DFT results

| Compound | Theory | Transition-state C–C bond length for the bond being broken [Å] | Imaginary frequency of the transition state (magnitude, rigid slab) [cm^-1] | net charge on the adsorbate at the saddle point (Bader partitioning) [e] | ZPE correction to the forward barrier [eV] |
|---|---|---|---|---|---|
| the reaction CH3CH* → CH3* + CH* on Al-terminated D023-ZrAl3(110) | rev-vdW-DF2 | 2.21 | 468 | -1.76 | -0.10 |
| the reaction CH3CH* → CH3* + CH* on Hf/N-terminated HfN(100) | rev-vdW-DF2 | 2.10 | 430 | -0.48 | -0.03 |
| CCHCHCC(ads) → CHCHC(ads) + C2(ads) on η2-phase CuAl(001), Al/Cu-terminated, Miller indices referred to axes b < c < a | rev-vdW-DF2 | 2.19 | 247 | -3.80 | -0.09 |
| CO loss from cyclo[C(CHCO)CHCHCHCH]* on Rh(100) to give cyclo[C(CH)CHCHCHCH]* and CO* | rev-vdW-DF2 | 1.90 | 401 | -0.54 | -0.04 |
| CHCN(a) → CH(a) + CN(a), RuAl(110), Al/Ru termination | rev-vdW-DF2 | 1.84 | 495 | -1.56 | -0.05 |
| the reaction CHCHCCO* → CHCHC* + CO* on Ir(100) | rev-vdW-DF2 | 1.94 | 504 | -0.64 | -0.05 |